Simulation summary

[DD-r²SCAN] monoclinic hafnium oxide, Ni interstitial defect (Ni_{i}), net spin 1 μB at charge +1 and 0 μB at charge 0 (remark: a lower electronic state was found; one vibration describes it poorly; the host also self-traps holes; such values missed their lab check): emission width at 0 K (hole capture at charge 0) = 0.38 eV
[HISS] diamond cubic silicon, defect pair of S at a substitutional site and Se at a substitutional site (S_{Si}–Se_{Si}), net spin 0 μB at charge +2 and 1 μB at charge +1 (remark: such values missed their lab check): emission width at 0 K (electron capture at charge +2) = 0.05 eV, emission width at 0 K (hole capture at charge +1) = 0.06 eV
[HISS] β-gallium oxide, Os-on-Ga substitution (Os_{Ga}), on the Ga site with 6 O neighbours at a mean 2.00 Å, net spin 3 μB at charge +2 and 2 μB at charge +1 (remark: such values missed their lab check): emission width at 0 K (electron capture at charge +2) = 0.56 eV
[HSE06] 4H-silicon carbide, defect pair of an As-on-Si substitution and a vanadium-on-Si substitution, on the hexagonal site of Si and the quasi-cubic site of Si, net spin 1 μB at charge +1 and 2 μB at charge 0 (remark: such values missed their lab check): emission width at 0 K (electron capture at charge +1) = 0.42 eV, emission width at 0 K (hole capture at charge 0) = 0.42 eV
[DD-r²SCAN] beta-Si3N4 (P63/m), Ge on Si's site next to Hf on Si's site, net spin 1 μB at charge -1 and 0 μB at charge -2, in a metastable form at charge -2 (remark: one charge is never the lowest (negative U); such values missed their lab check): emission width at 0 K (hole capture at charge -2) = 0.77 eV
[DD-r²SCAN] baddeleyite (zirconia), C interstitial defect (C_{i}), net spin 0 μB at charge +4 and 1 μB at charge +3, in a metastable form at charge +4 (remark: one charge is never the lowest (negative U); such values missed their lab check): emission width at 0 K (electron capture at charge +4) = 0.50 eV
[HISS] rhombohedral lanthanum aluminate, Co-on-Al substitution (Co_{Al}), net spin 0 μB at charge 0 and 1 μB at charge -1, in a metastable form at charge -1 (remark: a lower electronic state was found; such values missed their lab check): emission width at 0 K (electron capture at charge 0) = 0.72 eV, emission width at 0 K (hole capture at charge -1) = 0.67 eV
[r2SCAN] alpha-quartz SiO2 (P3221), C on O's site next to a vacancy of O, net spin 2 μB at charge 0 and 1 μB at charge -1 (remark: the spin is unsure; a lower electronic state was found; such values missed their lab check): emission width at 0 K (electron capture at charge 0) = 0.69 eV, emission width at 0 K (hole capture at charge -1) = 0.68 eV
[HSE06] cubic diamond (carbon), Nb at a substitutional site (Nb_{C}), net spin 0 μB at charge +1 and 1 μB at charge 0 (remark: such values missed their lab check): emission width at 0 K (electron capture at charge +1) = 0.18 eV
[DD-r²SCAN] anatase titanium dioxide, vanadium-on-Ti substitution, net spin 0 μB at charge +1 and 1 μB at charge 0 (remark: the host also self-traps holes; such values missed their lab check): emission width at 0 K (hole capture at charge 0) = 0.49 eV
[HISS] wurtzite zinc oxide (P6_3mc, No. 186), Ni-on-Zn substitution (Ni_{Zn}), net spin 3 μB at charge +1 and 2 μB at charge 0 (remark: such values missed their lab check): emission width at 0 K (electron capture at charge +1) = 0.60 eV
[r2SCAN] cubic zinc selenide, Sn-on-Zn substitution (Sn_{Zn}), net spin 0 μB at charge +2 and 1 μB at charge +1 (remark: such values missed their lab check): emission width at 0 K (electron capture at charge +2) = 0.25 eV, emission width at 0 K (hole capture at charge +1) = 0.22 eV
[DD-r²SCAN] ZB indium phosphide, P-on-In antisite defect (P_{In}), net spin 1 μB at charge +1 and 0 μB at charge 0, in a metastable form at charge 0 (remark: such values missed their lab check): emission width at 0 K (hole capture at charge 0) = 0.14 eV
[HSE06] wurtzite gallium nitride, defect pair of an As-on-N substitution and an As-on-N substitution (As_{N}–As_{N}), net spin 0 μB at charge +2 and 1 μB at charge +1 (remark: such values missed their lab check): emission width at 0 K (electron capture at charge +2) = 0.42 eV
[HSE06] cubic yttrium oxide (Ia-3, No. 206), Cu-on-Y substitution (Cu_{Y}), on the Y site with 6 O neighbours at a mean 2.28 Å, net spin 2 μB at charge 0 and 1 μB at charge -1, in a metastable form at charge -1 (remark: such values missed their lab check): emission width at 0 K (electron capture at charge 0) = 0.50 eV
[r2SCAN] cubic Cu2O (cuprous oxide) (Pn-3m, No. 224), H interstitial defect (H_{i}), net spin 0 μB at charge +1 and 1 μB at charge 0, in a metastable form at charge +1 (remark: such values missed their lab check): emission width at 0 K (electron capture at charge +1) = 0.13 eV
[DD-r²SCAN] ordered Hf0.5Zr0.5O2 (Pc, No. 7), N interstitial defect (N_{i}), net spin 1 μB at charge -2 and 0 μB at charge -3 (remark: one charge is never the lowest (negative U); the same atoms are lower as another defect; the host also self-traps holes; such values missed their lab check): emission width at 0 K (hole capture at charge -3) = 0.54 eV
[DD-r²SCAN] monoclinic InGaZnO4 (IGZO) (P2/m, No. 10), defect pair of a Ga-on-Zn antisite defect and a W-on-In substitution (Ga_{Zn}–W_{In}), with its cations ordered, on the In site with 6 O neighbours at a mean 2.19 Å, net spin 1 μB at charge +3 and 2 μB at charge +2 (remark: the pair isn't bound at some charges; such values missed their lab check): emission width at 0 K (hole capture at charge +2) = 0.51 eV
[HSE06] A-lanthanum oxide, C-on-La substitution (C_{La}), net spin 1 μB at charge -2 and 2 μB at charge -3, in a metastable form at charge -3 (remark: it has rearranged away from the named sites; one charge is never the lowest (negative U); the same atoms are lower as another defect; the host also self-traps holes; such values missed their lab check): emission width at 0 K (hole capture at charge -3) = 0.44 eV
[r2SCAN] zinc-blende ZnS (F-43m), Ge on Zn's site, net spin 1 μB at charge +1 and 0 μB at charge 0 (remark: such values missed their lab check): emission width at 0 K (electron capture at charge +1) = 0.33 eV, emission width at 0 K (hole capture at charge 0) = 0.28 eV
[HISS] α-alumina (R-3c, No. 167), C-on-Al substitution (C_{Al}), net spin 1 μB at charge +2 and 0 μB at charge +1 (remark: such values missed their lab check): emission width at 0 K (electron capture at charge +2) = 0.82 eV
[r2SCAN] B1 magnesium oxide, Pd-on-Mg substitution (Pd_{Mg}), net spin 1 μB at charge -1 and 0 μB at charge -2 (remark: such values missed their lab check): emission width at 0 K (hole capture at charge -2) = 0.60 eV
[DD-r²SCAN] cubic gallium arsenide, Ta-on-Ga substitution (Ta_{Ga}), net spin 0 μB at charge +2 and 1 μB at charge +1 (remark: such values missed their lab check): emission width at 0 K (electron capture at charge +2) = 0.12 eV
[HISS] rutile SnO2 (P42/mnm), C on O's site, net spin 1 μB at charge +5 and 0 μB at charge +4, in a metastable form at charge +5 (remark: it has rearranged away from the named sites; one charge is never the lowest (negative U); the same atoms are lower as another defect; a lower electronic state was found; an unsure charge correction; such values missed their lab check): emission width at 0 K (electron capture at charge +5) = 0.41 eV